First-principles data

r2SCAN+rVV10 gives the band of the C-H stretch of CH2 bonded to C and N (the 2nd highest in wavenumber of 3 such; one mode per cell) at the reacting site after the step N-H* + Hf(NEtMe)4 → N-Hf(NEtMe)3* + HNEtMe on AlN(10-10) fully covered with Al–NH2 and N–H groups (one adsorbate per top-layer Al or N) (0.9 nm² cell) (remark: noisy force constants; the product may have lower forms) a Cartesian interatomic force constant along the bond of 27.3 eV/Å². r2SCAN+rVV10 gives the band of the antisymmetric Si-O stretch of O bonded to two Si (mixed with the rock of CH3 bonded to N; one mode per cell) at the reacting site after the step O-H* + SiMe3(NMe2) → O-SiMe2(NMe2)* + CH4 on OH-terminated amorphous SiO2 (4.1 OH nm⁻²) (1.5 nm² cell) (remark: one small patch, and a learned potential made the glass; noisy force constants; the product may have lower forms) a Cartesian interatomic force constant along the bond of 26.1 eV/Å² and a contrib. of named motion to band of 57 %. r2SCAN+rVV10 predicts that the band of the Ga-O stretch of OH bonded to Ga (the 3rd highest in wavenumber of 3 such; 2 modes per cell) on (010) facet of beta-phase Ga2O3 hydroxylated to 5.8 terminal and 5.8 bridging OH sites per nm² (1.4 nm² cell) (remark: noisy force constants) has a Cartesian interatomic force constant along the bond of 10.4 eV/Å² and a contrib. of named motion to band of 62 %.